HSE12s gives Pb7S2Se3Te2 (R3m, #160) a volume of 39.4 A^3/atom.
WC predicts that BiHgBaK (F-43m, #216) has a volume of 35.2 A^3/atom.
HSE12s gives PbSnGe2CSi3 (Pm, #6) a volume of 21.7 A^3/atom.
r2SCAN gives Pt3PdBa4Te4 (C2, #5) a volume of 29.3 A^3/atom.